Simulation summary

Cl_O defect in amorphous InGaZnO4 with a low mass density of 4.75 g cm⁻³, O site originally coordinated by three Zn at 1.95, 2.00 and 2.05 Å and one In at 2.06 Å by HSE06 (relaxed in HSE06) (remark: a learned potential made the glass; not checked against measurements; one site in one model; includes a lasting rearrangement of the glass) -> Fermi level, counted upwards from the conduction band minimum, at which the ion takes two electrons and parts into a neutral O vacancy and a distant ion (charge +1) 0.05 eV